Computed values

Task: estimate the r2SCAN result for hexagonal LaRh3In2 [P6/mmm].
Answer: g(EF) 0.59 per eV per atom

Task: estimate the r2SCAN result for tetragonal ScFe12 [I4/mmm].
Answer: g(EF) 0.48 per eV per atom

Q: What does r2SCAN give for hexagonal YPtZn [P-62m]?
A: The g(EF) is 0.77 per eV per atom.

Task: estimate the r2SCAN result for hexagonal PtAu15 [P-6m2].
Answer: g(EF) 0.34 per eV per atom

Q: What does r2SCAN give for Nb3VRu2 [Cmmm]?
A: The g(EF) is 0.43 per eV per atom.

Q: What does r2SCAN give for C14 TiCr2 [P63/mmc]?
A: The g(EF) is 0.53 per eV per atom.

Q: What does r2SCAN give for orthorhombic NdMgNi4H4 [Pmn21]?
A: The g(EF) is 0.20 per eV per atom.

Task: estimate the r2SCAN result for tetragonal Ca5Pd4In [P4/mmm].
Answer: g(EF) 0.41 per eV per atom

Task: estimate the r2SCAN result for cubic CoRuZnSn [F-43m].
Answer: g(EF) 0.27 per eV per atom

Task: estimate the r2SCAN result for monoclinic Fe3GaB [C2/m].
Answer: g(EF) 0.37 per eV per atom

Task: estimate the r2SCAN+rVV10 result for monoclinic AuSbTe [P21/c].
Answer: g(EF) 0.018 per eV per atom

Q: What does r2SCAN give for tetragonal Nb2ZnIn [P4/mmm]?
A: The g(EF) is 0.36 per eV per atom.